Simulation summary

[PBEsol] magnesium orthosilicate [Pbam], (010) surface, thickness t = 13.2 Å: electron affinity = 2.20 eV
[PBE+D3(BJ)] ordered In₀.₄Ga₀.₆P₀.₂As₀.₈ [I-4m2], (100) surface, thickness t = 6.1 Å: electron affinity = 4.70 eV